Calculated properties

r²SCAN+U gives RbVF4 in P4/mmm a density of 3.61 g/cm³ and an energy above competing phases of 28 meV/atom.
r2SCAN meta-GGA predicts that YSe2 in P2_1/c has a density of 5.87 g/cm³, an energy above competing phases of 23 meV/atom and a cohesive energy of 4.87 eV/atom.